Within DFT (PBEsol), a sheet of GaSe (+1.6% biaxial strain in its plane) is found to have an electron affinity of 4.1 eV. A free-standing 2D crystal of W3S4Se2 was studied in hybrid DFT (HSE06) (remark: doubtful), where its electron affinity equals 3.9 eV. A free-standing 2D crystal of HfSSe was studied in DFT (PBEsol), where its electron affinity equals 5.2 eV. A free-standing 2D crystal of GeBi2SeTe3 was studied in DFT (PBEsol) (remark: doubtful), where its electron affinity equals 5.0 eV. Within DFT (r2SCAN), a free-standing 2D crystal of PtSSe (isotropic in-plane strain of -3%) is found to have an electron affinity of 4.4 eV. Within PBE0@PBE, a free-standing 2D crystal of Bi3SbSe6 (uniaxially strained in-plane by +2%, normal to a shortest lattice vector, remaining dimensions unchanged) (remark: doubtful) is found to have an electron affinity of 4.7 eV. A sheet of Si3H (-2% biaxial strain in its plane) was studied in BLYP, where its electron affinity equals 3.2 eV. A free-standing 2D crystal of Sb2Te3 (antimony telluride) was studied in DFT (PBE), where its electron affinity equals 4.2 eV.